Calculated properties

| formula | space group | theory | ΔE_f [eV/atom] |
|---|---|---|---|
| Cs2ZnZrS4 | Fddd, orthorhombic | r2SCAN+rVV10 | -1.51 |